Computed values

When monoclinic AuCuSe₄ in P2/c, #13 is calculated with r²SCAN, the volume-normalized absorption cross section of a small nanosphere in water (400–700 nm) is 16 μm²/μm³ and the volume-normalized absorption cross section of a small nanosphere in water (700–1350 nm) is 4.8 μm²/μm³.
We ran r²SCAN on monoclinic CsAs₃O₈ in C2/c, #15 and found that its 46 component of the elastic stiffness tensor in Voigt notation is -0.1 GPa.